- brucite MgH₂O₂, nanosheet, 2 layers: PBE0@PBE calculated bandgap 5.7 eV
- monoclinic InGaO₃, (100) surface plane, 12.7 Å film: GGA-PBEsol calculated bandgap 1.8 eV; vs experiment: bulk InGaO3 (β-Ga2O3 type, C2/m): band gap 3.3 eV (approximate)